Calculated properties

HfZrS2Se2 (C2/m, monoclinic), 2D slab, 1 layer; HSE06+D3(BJ); CBM depth below vacuum: 4.97 eV
FrLuS2 (P6_3/mmc, hexagonal), (11-20) surface, 6.0 Å film; HSE12; CBM depth below vacuum: 1.50 eV
K3NbO2S2 (Fmm2, orthorhombic), (110) surface, 13.7 Å film; PBEsol; CBM depth below vacuum: 2.35 eV
BaCdAsF (P4/nmm, tetragonal), (100) surface, 6.6 Å film; WC; CBM depth below vacuum: 2.67 eV
HgSe (Pmmn), (100) surface, 4.3 Å film; PBEsol; CBM depth below vacuum: 4.22 eV
InBNP (Cm, monoclinic), (010) surface, 7.5 Å film; PBEsol; CBM depth below vacuum: 4.17 eV
ZrNbO4 (I4_1md, tetragonal), (110) surface, 9.6 Å film; PBEsol; CBM depth below vacuum: 4.01 eV
Ga3PAs2 (C2, monoclinic), (100) surface, 5.9 Å film; PBEsol; CBM depth below vacuum: 4.92 eV
RbLaSe2 (R-3m), (11-20) surface, 13.2 Å film; optB88-vdW; CBM depth below vacuum: 2.19 eV
CaPuO4 (R-3m, rhombohedral), (11-20) surface, 3.8 Å film; HSE06; CBM depth below vacuum: 3.60 eV
CsCuAs (C2/m, monoclinic), (010) surface, 6.2 Å film; PBEsol; CBM depth below vacuum: 3.14 eV
Cd3O2Cl2 (P2_1/c, monoclinic), (001) surface, 8.9 Å film; r2SCAN; CBM depth below vacuum: 4.51 eV
GdVO4, slab cut parallel to the (100) plane, about 7 Å thick; r2SCAN; CBM depth below vacuum: 4.11 eV
Rb2YScS4 (P-3m1, trigonal), (11-20) surface, 7.8 Å film; PBEsol; CBM depth below vacuum: 2.31 eV
Ga2AlBAs4 (R3m, rhombohedral), (11-20) surface, 3.9 Å film; sX-LDA; CBM depth below vacuum: 3.92 eV
ScInGa2N4 (C2/m, monoclinic), (010) surface, 7.8 Å film; TASK; CBM depth below vacuum: 4.12 eV